cubic MgHg3Te4 (No. 215) was studied in DFT (r2SCAN), where its r2SCAN λep at a hole doping of 0.05 h⁺/atom equals 0.19, its logarithmic average phonon frequency ω_log at 0.05 holes per atom in r2SCAN equals 5.2 meV, its r2SCAN-based critical temperature for superconductivity in anisotropic theory under p-type doping of 0.05 holes per atom equals 0.0 K and its superconducting Tc at 0.05 holes/atom (r2SCAN) equals 0.0 K.